Computed values

When MgZn2O3 (Cmc21) is calculated with PET-MAD-S 1.6 (machine-learned potential), the volume is 11.8 Å³/atom.

We ran TPSS on TiMoN (P3m1) (at the lattice parameters of TiMoC) and found that its density of states within about 0.2 eV of the Fermi level is 0.464 states/eV per atom and its mean Fermi velocity is 4.693 10⁵ m/s.

We ran GGA-PBE on W2SiC (P4/mmm) (at the lattice parameters of Ta2SiC) and found that its lowest optical phonon at the zone centre (negative if imaginary) is -142.2 cm⁻¹.

When Mo3ReS5Se3 (P3m1) is calculated with r2SCAN+rVV10, the calculated band gap is 0.00 eV.

When CuSbTe2 (R3m) is calculated with DFT-LDA, the volume is 30.3 Å³/atom.

We ran GGA-PBEsol on Cr2CN (P4/mmm) (pressure: 8 GPa) and found that its magnetic moment is 0.66 μB/atom.

When Y3In5N8 (Cmm2) (+2.4% biaxial strain in the (001) plane) is calculated with rVV10, the calculated band gap is 0.86 eV.

When CdSn5O6 (Pmm2) (-3% (001) biaxial strain) is calculated with PBE+D3(BJ), the longest distance from O to its first shell of neighbours is 2.687 Å and the strain normal to the (001) plane is 1.376 %.